O vacancy holding one H in amorphous Ga-Zn oxide (Ga:Zn = 1:5) by DD-PBE0 (remark: a learned potential made the glass; not checked against measurements) => σ_sites of the minimum single-hop barrier for H moving from a metal to a hydroxyl, q = +1 0.25 eV, standard deviation of the minimum single-jump activation energy across sites (H hopping among metals, charge +1) 0.63 eV
gaseous C5F10O, name: perfluoro(3-methyl-2-butanone) by ωB97X-D3(BJ) => r_min(C–F bond) 1.329 angstrom, longest bonded C–F distance 1.368 angstrom, shortest bond distance r(C–C) 1.551 angstrom, greatest internuclear distance between two C atoms bonded to each other 1.561 angstrom, length of the C–O bond 1.193 angstrom
the (31-44) twin boundary in WC-type TaN by r²SCAN (remark: not checked against measurements; a lower structure may exist) => grain boundary energy 3.361 J/m^2, area-normalized excess volume 0.48 angstrom
gaseous GaH2(OMe)⁺, doublet, cation of: dihydrido(methoxo)gallium by ωB97X-D3(BJ) => q_Hirshfeld(Ga) 0.71 e, Hirshfeld atomic charge of each terminal H bound to the Ga centre -0.04 e, Hirshfeld charge of the OMe group 0.36 e, spin population (Hirshfeld) of the gallium atom 0.01, Hirshfeld spin population ρ_spin of each single-atom H substituent on the central Ga 0.01, Hirshfeld spin pop. on OMe 0.96
CH3N(CH3)CH2C(CH3)O* on Si-terminated NiSi2(111) by rev-vdW-DF2 (remark: this method missed its lab check) => adsorption energy, with more negative values meaning stronger binding -1.90 eV, formation energy ΔEf with respect to gaseous CH4, H2O, NH3 and H2 3.52 eV
gaseous ZnMe(dmae), dmae: 2-dimethylaminoethoxo by PBE0-D3(BJ) => interatomic distance between the central zinc atom and the carbon atom of the ligand 1.927 angstrom, interatomic distance between the central zinc atom and the oxygen atom of the ligand 1.827 angstrom, interatomic distance between the central zinc atom and the nitrogen atom of the ligand 2.260 angstrom, partial charge on the central Zn from IAO population analysis 1.31 e, QTAIM atomic charge q(Zn) at the central atom 1.01 e
P-for-Si substitution at an undercoordinated Si site (three Si–N back bonds, one dangling bond) near the interface in SiO2-capped Si3N4, within non-crystalline Si3N4, 2.0 Å from interface no. 1 by HSE06 (remark: one site in one model; shallow levels aren't counted) => most stable defect charge state with the Fermi energy at the amorphous Si3N4 valence-band edge 1 e, q at EF = E_CBM of amorphous Si3N4 0.00 e
hydroxylated monoclinic HfO2(-111), with 2.3 terminal OH and 2.3 bridging OH per nm², C atom (in C5HF6O2; bonded to 3 F and C; one of 2 alike) of reacted hexafluoroacetylacetone (enol) (split into C5HF6O2 (on Hf) and H (on O)), coverage 0.76 per nm² by HSE06 ΔSCF on r2SCAN+rVV10 geometries (remark: its lab check passed, but had no case like this; other products may be lower) => C 1s BE (vs. E_vac of the adsorbate-free surface, one-point calibration to experiment) 297.85 eV
clean Pt(111), reaction Mo(NtBu)2(NMe2)2 → Mo(NtBu)2(NMe2)* + NMe2* (Mo(NtBu)2(NMe2)2 = bis(tert-butylimido)bis(dimethylamido)molybdenum), 10 Pa gas pressure, 1.07 nm² cell by transition-state theory on optB88-vdW//r2SCAN+rVV10 (remark: r2SCAN+rVV10 missed its lab check on sticking probabilities; its electronic state is in doubt; the product can fall back, so it assumes a further step that takes 1 s; the saddle may be that of another motion) => log10(r_net / s⁻¹) per site at 150 °C, competing reactions neglected 2.8, log10(r_net / s⁻¹) per site at 250 °C, competing reactions neglected 2.4, log10(r_net / s⁻¹) per site at 350 °C, competing reactions neglected 2.1, log10(r_net / s⁻¹) per site at 450 °C, competing reactions neglected 1.9
SnCl4 adsorbed on the Ru(0001)(2×2)-O surface with O in hcp hollows at 1/4 ML, coverage 0.99 per nm², reacted: split into SnCl3 (on O and Ru) and Cl (on Ru), 1 Sn-Cl bond opened by r2SCAN+rVV10 (remark: not checked against measurements) => energy of reactive adsorption from the gas phase, negative for exothermic adsorption -3.99 eV
Al3Sc in Pm-3m, #221, C interstitial, lowest-energy site, C coordinated by 4 Al and 2 Sc, C from CH4 with H2 as by-product by r2SCAN+rVV10 on rescaled r2SCAN geometries (remark: not checked against measurements) => solution energy without ZPE correction 2.18 eV, zero-point-corrected dissolution energy (zero-point term from r²SCAN) 1.63 eV
2H-MoS2 in P63/mmc, #194, Cr interstitial by DD-RSH-CAM (remark: this charge state isn't settled) => distance between Cr and its nearest neighbor S in the +2 charge state 2.45 angstrom, distance between Cr and its nearest neighbor S in the +1 charge state 2.48 angstrom, distance between Cr and its nearest neighbor S in the -2 charge state 2.47 angstrom
single gas-phase pair of neutral Mo and Hf atoms, pair energy minus the sum of the isolated-atom energies, lowest state found by scalar-relativistic r2SCAN (remark: not checked against measurements) => potential energy of interaction with the atoms 0.8 Å apart 592.2 eV, potential energy of interaction with the atoms 0.9 Å apart 349.9 eV, potential energy of interaction with the atoms 1 Å apart 208.3 eV
germanium-doped wurtzite GaN (12.5% of the cation sites) with 4.17% compensating cation vacancies, zero stress, one Ga40Ge6N48 special quasirandom structure (SQS) by LDA (remark: not checked against measurements) => longitudinal bulk acoustic wave velocity along the c axis, open circuit 7.88 km/s
AlN (10-10) surface, NH2:Al = 1:1 and H:N = 1:1 in the top layer, NH2 on Al and H on N, reaction N-H* + TiCl4 → N-TiCl3* + HCl (first ligand exchange), surface cell area 0.93 nm² by ωB97M-V//r2SCAN+rVV10 (remark: r2SCAN+rVV10 missed its lab check on barriers; other bonds change too) => surface reaction barrier from the adsorbed reactant, E_act 0.71 eV, ΔETS with reactants at infinite separation as reference -1.04 eV, activation energy of the reverse reaction starting from the adsorbed products 1.28 eV, overall reaction barrier, maximum energy rise from any state to a subsequent state, including product desorption 1.48 eV
the reaction SiF3I* → SiF2I* + F* on Si-terminated C49-TiSi2(021) (axes a < c < b) by harmonic transition-state theory on r2SCAN+rVV10//rev-vdW-DF2 (remark: the same calculation in rev-vdW-DF2 missed its lab check on barriers; a pose with a barely broken bond is lower; the path may rise further; only an estimate, as no saddle converged) => lg(k_rev/s⁻¹) at 300 °C, site-normalised, unit coverages 4.0
wurtzite AlN with In on 16.7% of the cation sites and Gd on 16.7% of the cation sites, stress-free, one quasi-random Al32In8Gd8N48 cell, single domain by r2SCAN+rVV10 (remark: not checked against measurements) => elastic stiffness coefficient c11 (Voigt notation) 281 GPa, elastic stiffness coefficient c12 (Voigt notation) 130 GPa, elastic stiffness coefficient c13 (Voigt notation) 112 GPa, elastic stiffness coefficient c33 (Voigt notation) 282 GPa, elastic stiffness coefficient c44 (Voigt notation) 78 GPa
gaseous HfCl2(NEt2), name: dichloro(diethylamido)hafnium by ωB97M-V//ωB97X-D3(BJ) => energy of the optimised, rearranged cation relative to the vertically ionised molecule -0.56 eV, ΔE_relax (anion, neutral geometry → anion geometry) -0.08 eV
aqueous conversion of [HfCl4(H2O)2] (octahedral, singlet) to [HfCl4(H2O)3] (pentagonal bipyramidal, singlet), balancing H2O in the liquid state by ωB97M-V/SMD//B3LYP-D4 with no outer waters (remark: not checked against measurements) => ΔG⦵ at 25 °C 12.7 kJ mol⁻¹
dried amorphous SiO2, with strained, exposed Si and 1.4 free OH per nm², surface Si atom (bonded to 4 O, and to N of the adsorbate; 1.4 Å below the adsorbate-free surface's top heavy atom) beside intact adsorbed trimethyl(pyrrolidino)silane, coverage 0.69 per nm² by HSE06 ΔSCF on r2SCAN+rVV10 geometries (remark: its lab check passed, but had no case like this; one small patch, and a learned potential made the glass; the surface is metastable, as it has a lower form) => Si 2p3/2 BE (vs. E_vac of the adsorbate-free surface, one-point calibration to experiment) 109.16 eV, Si 2p3/2 binding energy shift relative to the substrate peak 0.31 eV
amorphous In-Ga-Zn-O (In:Ga:Zn = 3:1:2), O atom (bonded to 2 In and 1 Ga; 2.82 Å from the defect) at an O vacancy holding two H (charge +2; as one H on metal and a hydroxyl; the missing O was bonded to 4 In; nearest metals In at 2.0 Å, In at 2.2 Å, In at 2.3 Å, In at 2.5 Å and Ga at 3.5 Å) by HSE06 on r2SCAN geometries (remark: such values missed their lab check; a learned potential made the glass; includes a lasting rearrangement of the glass; the sign means little, as η is near 1) => ¹⁷O quadrupolar coupling constant C_Q 3.91 MHz
AlB2-type VB2 in P6/mmm by rev-vdW-DF2 => nearest-neighbor B-B distance 1.726 angstrom, shortest boron-vanadium distance 2.293 angstrom, nearest-neighbor V-V distance 2.989 angstrom
wurtzite CoO(0001) with 5.7 bridging OH per nm² (a model of native cobalt oxide), reaction HfCl4 → HfCl3* + Cl* at a full inhibitor layer of acetylacetone (enol) (bound by Hacac + OH* → C5H7O2* + H2O; 2.8 per nm²), 1.40 nm² surface unit cell by r2SCAN+rVV10 (remark: an unconfirmed saddle) => reacting Hf···O separation at the transition state 1.88 angstrom, reacting Cl···Co separation at the transition state 2.31 angstrom, reacting Hf···Cl separation at the transition state 3.22 angstrom
clean TiN (100) facet, bis(cyclopentadienyl)ruthenium adsorbed on a full inhibitor layer of butanal (bound by butanal → C4H7O* + ½ H2; 5.6 per nm²), 1.78 nm² surface unit cell by r2SCAN+rVV10 (remark: not checked against measurements) => adsorption energy for molecular (undissociated) adsorption, negative if favorable -0.63 eV
BBB* dissociation to B2* + B* on the CoSi(100) surface exposing both Co and Si by rev-vdW-DF2 (remark: this method missed its lab check; the surface itself rearranges; an adsorbed atom has sunk below the surface; the saddle has no imaginary mode on a rigid slab) => activation energy from the adsorbed reactant 0.96 eV
gaseous SiOCl, name: chlorooxosilicon by PBE0-D3(BJ)//ωB97X-D3(BJ) (remark: not checked against measurements) => vertical ionisation energy (VIE) 10.35 eV, E(neutral) − E(anion) with both at the neutral equilibrium geometry 2.48 eV, adiabatic electron affinity Eea 3.02 eV, VDE of the anion 3.51 eV
Lu-substituted wurtzite AlN (33.3% cation-site substitution), (0001) thin film under -3% biaxial strain, one quasirandom Al32Lu16N48 supercell by r2SCAN+rVV10 (remark: this method missed its lab check) => ε∞,⊥ 5.05, out-of-plane optical dielectric constant (parallel to c) 5.17
diamond cubic Si in Fd-3m, As on Si's site next to C on Si's site, net spin 1 μB at charge 0 and 0 μB at charge -1 by HSE06 (remark: the pair isn't bound at some charges) => configuration coordinate displacement ΔQ for the 0/-1 transition 1.15 amu^½ Å, largest single-atom relaxation between charge states 0 and -1 0.17 angstrom
non-crystalline SiOCN with 11 atom % H (represented by Si40O40N18C10H14), reaction Si-O + H2 → Si-H + H-O of one molecule with one Si-O bond, for one 1.67 Å Si–O bond selected for low transition-state energy, attacked Si coordinated by 3 O and 1 C, leaving O by 2 Si, Si–O–Si angle 158° by PBE0-D3(BJ) on r2SCAN+rVV10 geometries (remark: the glass is a bond-switching model) => theoretical zone-center band gap of the bare supercell before adding the molecule 6.46 eV, theoretical reactant-state energy gap of the cell at the Gamma point (molecule alongside) 6.54 eV, theoretical zone-center band gap of the reacted supercell 6.51 eV
SiF2CH3_ad → SiFCH3_ad + F_ad on δ-Ni2Si (100) (Ni-terminated, axes b < a < c) by RPBE//rev-vdW-DF2 => activation energy from the adsorbed reactant 0.92 eV
gaseous ZrCpBr3, name: tribromo(cyclopentadienyl)zirconium by ωB97M-V//ωB97X-D3(BJ) => energy change of the cation on relaxation from the neutral geometry -0.35 eV, ΔE_relax (anion, neutral geometry → anion geometry) -0.43 eV
low-density a-InGaZnO4 (ρ = 4.75 g/cm³), O atom (bonded to 1 In, 1 Ga and 1 Zn; to 1 In, 1 Ga and 2 Zn without the defect; 2.69 Å from the defect) at interstitial H (charge +1; as a hydroxyl; nearest metals Ga at 2.4 Å, In at 2.7 Å, Zn at 2.9 Å, In at 2.9 Å and Zn at 3.2 Å) by HSE06 on r2SCAN geometries (remark: such values missed their lab check; a learned potential made the glass) => ¹⁷O quadrupolar coupling constant C_Q -3.90 MHz